First-principles data

4H-silicon carbide, pair made of a carbon-on-silicon antisite and oxygen substituting for carbon, 4H polytype, charge +1, spin 1/2, on the hexagonal site of C and the quasi-cubic site of Si, about Cs symmetry, nucleus: C with 1 C at 1.56 Å and 3 Si at 1.91 to 1.95 Å, 1.56 Å from the atom with the most spin, mean of 3 alike by r²SCAN on HSE06 geometries (remark: in a test radical the isotropic part was over 25% off the all-electron value) => isotropic ¹³C hyperfine coupling a -18.9 MHz, axial ¹³C hyperfine coupling b (A∥ = a + 2b) 1.88 MHz
C (Fd-3m), Al on C's site next to N on C's site, charge +1, spin 1/2, about Cs symmetry, nucleus: C with 4 C at 1.52 to 1.55 Å, 2.36 Å from the atom with the most spin, mean of 2 alike, the higher in isotropic coupling's size of 2 such by DD-PBE0 on HSE06 geometries (remark: probably depends on the cell's size) => isotropic ¹³C hyperfine coupling a 7.06 MHz, axial ¹³C hyperfine coupling b (A∥ = a + 2b) 3.32 MHz, net spin on the atom (in its Voronoi cell) 0.022 electrons